rhombohedral Hf2Zr2WC5 [R-3m, #166], biaxial ε∥ = +1%, (0001) plane; PBEsol; density of states within about 0.2 eV of the Fermi energy 0.232 states/eV per atom; ΔE vs. the undeformed cell 3.900 meV atom⁻¹; mean biaxial stress (tension positive) 5.234 GPa
tetragonal La2MnVO6 [P4/mmm, #123]; rSCAN; density of states within about 0.2 eV of the Fermi energy 0.287 states/eV per atom; spin polarization P close to the Fermi level 99.92 %; maximum local spin moment 3.766 μ_B
orthorhombic La2CdGa [Amm2, #38]; r2SCAN; density of states within about 0.2 eV of the Fermi energy 0.892 states/eV per atom; Fermi velocity averaged over the Fermi surface 2.598 10⁵ m/s
WTi3N4 [P-3m1]; LDA; density of states within about 0.2 eV of the Fermi energy 0.609 states/eV per atom
tetragonal CdCuO2 [P-4m2, #115]; r2SCAN; density of states within about 0.2 eV of the Fermi energy 0.237 states/eV per atom; Fermi velocity averaged over the Fermi surface 4.898 10⁵ m/s
hexagonal HfWN2 [P-6m2, #187], with the lattice vectors of VWN2; PBEsol; density of states within about 0.2 eV of the Fermi energy 0.211 states/eV per atom; Fermi velocity averaged over the Fermi surface 3.293 10⁵ m/s
AuNiSn2 [P-6m2], -2.4% biaxial strain in the (0001) plane; PBE; density of states within about 0.2 eV of the Fermi energy 0.392 states/eV per atom; ΔE vs. the undeformed cell 10.70 meV atom⁻¹; mean biaxial stress (tension positive) -3.493 GPa
trigonal Ir3Co7 [P3m1, #156], biaxial ε∥ = +1%, (0001) plane; PBEsol; density of states within about 0.2 eV of the Fermi energy 1.084 states/eV per atom; spin polarization P close to the Fermi level -20.26 %; maximum local spin moment 1.650 μ_B; ΔE vs. the undeformed cell 4.241 meV atom⁻¹; mean biaxial stress (tension positive) 5.683 GPa
trigonal Cu2ZnSnO4 [P-3m1, #164], under biaxial strain of +2.25% in the (0001) plane, other dimensions fixed; PBEsol (remark: doubtful); density of states within about 0.2 eV of the Fermi energy 0.474 states/eV per atom
MgCu2SnSe4 [C2/m]; PBEsol; density of states within about 0.2 eV of the Fermi energy 0.413 states/eV per atom
monoclinic BiSe (bismuth monoselenide) [P21/c, #14]; PBE+D3(BJ); density of states within about 0.2 eV of the Fermi energy 0.377 states/eV per atom; relative energy E_rel (reference: P-3m1 structure) 139.8 meV atom⁻¹
InGaNSb [R3m]; r2SCAN; density of states within about 0.2 eV of the Fermi energy 0.163 states/eV per atom